Computed values

Formula, Symmetry, Theory, Result
tetragonal TiNbPd6, P4/mmm, r²SCAN, d ln μ/d ln V of the magnetic moment μ 1.55; bulk modulus −V(∂P/∂V) 200 GPa
orthorhombic CaSbS3, Pnma, r²SCAN, "CIELAB lightness L* 63; CIELAB a* (+ red, − green) 7; b* (CIELAB color) 1; CIELAB chroma 7"
orthorhombic LaPdSnGe, Cmcm, r²SCAN, ε1 at 633 nm 3.0; absorptive part ε2 of the complex permittivity for 633 nm light 16
BiTe2, C2/m, r2SCAN+rVV10, bulk modulus 24 GPa
orthorhombic K2Ag2ZrSe4, C222, r2SCAN+rVV10, K 3p PDOS per atom integrated over occupied states 6.0; normalized first moment of the occupied K 3p projected density of states about the VBM -13.98 eV; Ag 4d PDOS per atom integrated over occupied states 9.8; normalized first moment of the occupied Ag 4d projected density of states about the VBM -3.72 eV; Zr 4d PDOS per atom integrated over occupied states 3.0; Se 4p PDOS per atom integrated over occupied states 4.8
Ba2Nd2Co4O11, P2/m, r2SCAN+U, E_form -2.3 eV/atom
hexagonal Rb3LuSi2O7, P63/mmc, r²SCAN, E_hull 0.0 meV per atom; atomisation energy per atom 5.65 eV/atom; density ρ 4.87 g/cc
triclinic LiTiO2, P-1, r2SCAN+U, mean atomic volume 9 A^3/atom
orthorhombic Ba3Y2H2O5, Imm2, r²SCAN, mean atomic volume 19 A^3/atom
monoclinic Hf4Cu2In5, P2/m, r²SCAN, density of states at the Fermi energy including spin-orbit interaction 0.55 per eV per atom
Mn(SO4)F, C2/c, r2SCAN+U, Neel temperature 32 K; magnetic transition temperature from mean-field theory (MFT) 70 K; Weiss temperature 25 K; total magnon bandwidth W_mag 17 meV; max. magnon speed 2.6 km s⁻¹
Cs3PuO4(OH)2·H2O, P21/c, r2SCAN+U, magnetisation μ0M 0.047 T